CaLaRu$_{2}$Si$_{2}$ (No. 99) by r2SCAN -> unscreened plasma energy of the conduction electrons 2.84 eV, lowest plasmon frequency 15.35 eV, total solar absorptance of an opaque surface 52 %, daylight transmission at 10 nm thickness 27 %, width of the hyperbolic region 0.00 eV, mean imaginary dielectric constant ε₂ due to interband transitions at wavelengths of 800 to 2500 nm 18